{"compound": "BaZnOS (barium zinc oxysulfide)", "space_group": "Cmcm", "method": "r2SCAN+rVV10", "energy of formation [eV/atom]": -2.10}
{"compound": "N3 Ta2", "space_group": "Pnma", "method": "GGA-PBE", "energy of formation [eV/atom]": -0.78}
{"compound": "CaB2O4", "space_group": "I-4", "method": "r2SCAN meta-GGA", "energy of formation [eV/atom]": -2.84, "expt.": "CaB2O4 (Pbcn): formation enthalpy = -2030.9 kJ/mol (single crystal, 298 K)"}
{"compound": "B4 Eu2 Rh5", "space_group": "Fmmm", "method": "r2SCAN meta-GGA", "energy of formation [eV/atom]": -0.71}
{"compound": "Br2 O3 Si1 Sr2", "space_group": "I4/m", "method": "r2SCAN meta-GGA", "energy of formation [eV/atom]": -2.96}
{"compound": "monoclinic potassium chlorate", "method": "r2SCAN meta-GGA", "energy of formation [eV/atom]": -0.81, "expt.": "formation enthalpy = -93.5 kcal/mol (monoclinic, 298 K)"}
{"compound": "Cu1 Li1 O2", "space_group": "C2/m", "method": "HSE06 hybrid DFT", "energy of formation [eV/atom]": -1.06}
{"compound": "Co1 Nb1 Pd2", "space_group": "I4/mmm", "method": "r2SCAN meta-GGA", "energy of formation [eV/atom]": -0.23}
{"compound": "CsTiBr3", "space_group": "Cmcm", "method": "r2SCAN+rVV10", "energy of formation [eV/atom]": -1.72}
{"compound": "LiGaCrVO7", "space_group": "P1", "method": "r2SCAN+U", "energy of formation [eV/atom]": -2.12}
{"compound": "TiO2 (titanium dioxide)", "space_group": "Im-3m", "method": "r2SCAN+U", "energy of formation [eV/atom]": -3.14, "expt.": "TiO2 (phase not stated): formation enthalpy = -944.7 kJ/mol (298 K)"}
{"compound": "Nb1 Re2", "space_group": "I4/mmm", "method": "r2SCAN meta-GGA", "energy of formation [eV/atom]": -0.08}
{"compound": "Ag2 F6 Li3", "space_group": "P1", "method": "r2SCAN meta-GGA", "energy of formation [eV/atom]": -2.23}
{"compound": "NO", "space_group": "P21/m", "method": "r2SCAN+D4", "energy of formation [eV/atom]": 0.29}
{"compound": "N2S3Cl2 (thiodithiazyl dichloride)", "space_group": "P21", "method": "r2SCAN+rVV10", "energy of formation [eV/atom]": 0.16}
{"compound": "AgPd2SnSe4", "space_group": "P-3m1", "method": "r2SCAN meta-GGA", "energy of formation [eV/atom]": -0.23}
{"compound": "Bi1 Cu2 O8 Pd4", "space_group": "I4/mmm", "method": "r2SCAN meta-GGA", "energy of formation [eV/atom]": -0.75}
{"compound": "Al1 Li1 Pt2", "space_group": "Fm-3m", "method": "GGA-PBE", "energy of formation [eV/atom]": -0.94}
{"compound": "Hf3 Mn2 Si3", "space_group": "P63/mcm", "method": "r2SCAN meta-GGA", "energy of formation [eV/atom]": -0.61}
{"compound": "F6 Na1 Pa1", "space_group": "P42/m", "method": "r2SCAN meta-GGA", "energy of formation [eV/atom]": -3.78}
{"compound": "Mo2 O9 Tl6", "space_group": "Fm-3m", "system": "treated as non-magnetic", "method": "r2SCAN meta-GGA", "energy of formation [eV/atom]": -1.41}
{"compound": "LiGdW2O8 (lithium gadolinium tungstate)", "space_group": "P2/c", "method": "HSE06 hybrid DFT", "energy of formation [eV/atom]": -2.54}
{"compound": "PrCuSe2", "space_group": "P21/c", "method": "r2SCANh", "energy of formation [eV/atom]": -1.53}
{"compound": "Ca2RuO3I", "space_group": "Cmcm", "method": "r2SCAN+rVV10", "energy of formation [eV/atom]": -2.12}